At the HSE06 on r2SCAN geometries level, an O atom (bonded to 4 Zn; 3.62 Å from the defect) at interstitial H (charge +1; as a hydroxyl; nearest metals Zn at 2.5 Å, Zn at 2.5 Å, Zn at 2.6 Å, Zn at 2.6 Å and Zn at 2.6 Å) in amorphous In-Zn oxide (In:Zn = 1:3) (remark: such values missed their lab check; a learned potential made the glass; includes a lasting rearrangement of the glass; the sign means little, as η is near 1) shows a quadrupole coupling C_Q of ¹⁷O of 3.02 MHz. At the transition-state theory on optB88-vdW//r2SCAN+rVV10 level, the reaction [C6H6N]* + MoCl5 → Cl* + [C6H6N]MoCl4 at a full inhibitor layer of aniline (bound by aniline → C6H6N* + ½ H2; 4.3 per nm²) on clean NiAl(110) surface (supercell area 0.92 nm², p_gas = 10 Pa) (remark: not checked against measurements; other bonds change too; with estimated vibrations) shows a Arrhenius activation energy of desorption of the gaseous product (400 °C) of 1.15 eV and a log10 of the rate constant of desorption of the gaseous product in s⁻¹ (400 °C) of 10.4. At the GGA-PBEsol level, fcc Rh Σ3(111)[1-10] symmetrical tilt grain boundary with S solute (area per solute atom of 0.75 nm²) (remark: only its sign in r2SCAN was checked against measurements) shows a Rice-Wang change in the work of separation per solute atom (negative if embrittling) (solute at its most stable site on either fracture surface) of -3.36 eV. According to CCSD(T)//ωB97X-D3(BJ), the gas-phase bond fission of C2HF5 yielding C2F5 + H (parent molecule: pentafluoroethane) (remark: not checked against measurements) has a bond dissociation energy at 0 K of 4.41 eV. At the CCSD(T)//ωB97X-D3(BJ) level, gas-phase negative ion formation via e⁻ + WCl2Br2 → WClBr2 + Cl⁻ (remark: not checked against measurements) shows a thermochemical threshold energy at 0 K of 0.25 eV. At the transition-state theory on ωB97M-V//PBE0-D3(BJ) level, the gas-phase reaction Rh(iPr-amd)3 + H2 → RhH(iPr-amd)2 + HiPr-amd (iPr-amd: N,N'-diisopropylacetamidinato) (remark: not checked against measurements; oxidative addition wasn't searched) shows a log10 of the rate per molecule in s⁻¹ under 100 Pa of the co-reactant (200 °C) of -9.8, a log10 of the rate per molecule in s⁻¹ under 100 Pa of the co-reactant (300 °C) of -7.3 and a log10 of the rate per molecule in s⁻¹ under 100 Pa of the co-reactant (400 °C) of -5.5. According to RPBE at r2SCAN's lattice, P on O's site in alpha-quartz SiO2 [P3221] (charge 0, C1 symmetry, atom: the defect's P, with 2 Si as neighbours) has a single-atom (Einstein) wavenumber (stiffest axis, with all other atoms held) of 439 cm-1. According to binary-encounter-Bethe (BEB) theory on Hartree-Fock orbitals with an ωB97M-V threshold, gaseous InHBr2 (name: dibromohydridoindium) (remark: not checked against measurements) has an electron-impact ionization rate coefficient (Maxwellian electrons, kT = 2 eV) of 3.8e-16 m³/s, an electron-impact ionization rate coefficient (Maxwellian electrons, kT = 3 eV) of 3.2e-15 m³/s, an electron-impact ionization rate coefficient (Maxwellian electrons, kT = 5 eV) of 2e-14 m³/s and an electron-impact ionization rate coefficient (Maxwellian electrons, kT = 10 eV) of 9.7e-14 m³/s. According to RPBE on r2SCAN geometries, Zn on N's site in ZrN [Fm-3m] (remark: not checked against measurements) has a solution energy (against bulk Zn and N2) of 5.93 eV. According to RPBE//rev-vdW-DF2, RuHOF3 adsorbed on Ru(0001) (remark: the same calculation in rev-vdW-DF2 missed its lab check) has a formation energy (against Ru(s), HF(g), H2O(g) and H2(g)) of 1.16 eV. According to rev-vdW-DF2, the reaction TiCp(NH)* → TiCpN* + H* on N/Ti-terminated TiN(100) (remark: this method puts whole depositions too far uphill) has a reaction energy (each species adsorbed separately) of 1.05 eV. At the r2SCAN on r2SCAN+rVV10 geometries level, Zr dopant on the Hf site at the 180° (010) domain wall in orthorhombic Pca2_1 HfO2 (defect at (0, 0, 0) of the nonpolar prototype cell, charge state 0, one per 53 Å² of a wall that preserves the tetragonal pattern and polar-layer registry and moves with each O staying in its cation tetrahedron) (remark: not checked against measurements) shows a barrier for the wall to step through the defect (easier direction) of 0.230 eV, a barrier for the wall to step through the defect (harder direction) of 0.260 eV, a highest overall climb for the wall to pass the defect (easier direction) of 0.311 eV, a highest overall climb for the wall to pass the defect (harder direction) of 0.313 eV and a barrier for the same area of wall without the defect of 0.282 eV. According to ωB97M-V//ωB97X-D3(BJ), [SiF(NH3)]⁻ (loose complex) → F⁻ + Si(NH3) in the gas phase (remark: not checked against measurements) has a dissociation energy at 0 K of 2.87 eV. At the TASK on r2SCAN geometries level, Sn-doped InAs (F-43m, 2.8×10²⁰ cm⁻³, 1.56% of In sites substituted) (periodic impurity array (q = 0), undoped r2SCAN+rVV10 latt. params., w/o SOC) (remark: not checked against measurements; the sampled k-points may miss some valleys) shows a Fermi level above the conduction band edge (undoped host with as many electrons in jellium) of 1.133 eV. According to HISS, a vacancy of Si in HfSiO4 [I41/amd] (net spin 2 μB at charge 0 and 1 μB at charge -1) (remark: the same atoms are lower as another defect; such values missed their lab check) has a vertical emission energy if radiative (electron capture at charge 0) of 3.59 eV, a vertical photoionization energy (electron release from charge -1) of 6.90 eV, a vertical emission energy if radiative (hole capture at charge -1) of 1.31 eV and a vertical photoionization energy (hole release from charge 0) of 4.61 eV. According to rev-vdW-DF2, SiH2Cl2 adsorbed on Si-terminated ZrSi2(021) (axes c < a < b) has a shortest bond from adsorbate Si to surface Zr of 3.31 Å, a shortest bond from adsorbate H to surface Zr of 2.12 Å, a longest Cl-Si bond length within the adsorbate of 2.06 Å and a longest Si-H bond length within the adsorbate of 1.52 Å.